First-principles data

Zr2Pd2P3 (C2/m) by r2SCAN -> colour parameter L* 75, color coordinate a* 0.00, b* (CIELAB color) 4, C*_ab 4
SnGa2Ag (No. 15) by r2SCAN -> smallest gallium–gallium separation d_min 2.67 Å, Ag–Ga nearest-neighbor distance 2.69 Å, Ga–Sn nearest-neighbor distance 2.88 Å